Calculated properties

We ran HSE06 hybrid DFT on the (100) surface plane of chalcostibite CuSbS2 (film 9.2 angstroms in thickness) and found that its electron affinity χ is 4.17 eV. In the lab, CuSbS2 (Pnma) shows an electron affinity of 3.43 eV (XPS).
When the (001) surface plane of rock-salt KF (film 21.2 angstroms in thickness) is calculated with revTPSS, the electron affinity χ is 0.55 eV.